Calculated properties

Within DFT-r2SCAN, the CCr$_{2}$Si$_{2}$Y$_{2}$(100) surface (space group C2/m) (4.3 Å thick film) is found to have a workfunction of 3.88 eV. The (010) surface of CaTi2N3 (space group Immm) (10.3 Å film) was studied in MS-B86bl, where its workfunction equals 2.52 eV. Within DFT-HSE06, the intermetallic Ni$_{2}$AuAgSn$_{4}$(010) surface (space group C2/m) (8.2 Å thick film) is found to have a workfunction of 4.57 eV. Within DFT-HSE06, the intermetallic Ta$_{8}$Cr(110) surface (space group I4/mmm) (13.8 Å thick film) is found to have a workfunction of 4.98 eV. Within DFT-PBEsol, the intermetallic Ag$_{5}$Al$_{2}$(10$\bar{1}$1) surface (space group R$\bar{3}$m) (12.5 Å thick film) is found to have a workfunction of 4.36 eV. Within PBEsol+SOC, the (10-11) surface of Ni4Zn (space group R-3m) (4.3 Å film) (remark: doubtful: the cells may differ in a second way, such as a distortion that only some of them made, so their differences needn't come from the stated change) is found to have a workfunction of 4.83 eV. Within TASK, the intermetallic ScIr$_{2}$Ga$_{4}$(0001) surface (space group R$\bar{3}$m) (20.7 Å thick film) is found to have a workfunction of 4.02 eV. A (10$\bar{1}$0) slab of intermetallic Ca$_{2}$Cu$_{3}$ (~11 Å thick) was studied in DFT-HSE06, where its workfunction equals 3.11 eV.